Computed values

Compound  Symmetry  System  Functional  Remark  Surface formation energy [J/m^2]
Sn5GeSe6  No. 12  (010) surface plane, 6.2-Å-thick slab  PBEsol  -  0.52
ScInMnSe3  No. 63  (110) surface plane, 3.7-Å-thick slab  HSE06  not the ground state; doubtful: it includes the strain energy of another functional's geometry  0.52
Hf2Zr2C3  No. 2  (001) surface plane, 16.8-Å-thick slab  r2SCAN  -  2.16
HfMnIrRh  F-43m  (110) surface, 8.9 Å film  MACE-MPA-0 (machine-learned potential)  -  1.77